DFT results

orthorhombic TiWTa4Al18 (Cmmm) / EAM (force field) / K_0: 45 GPa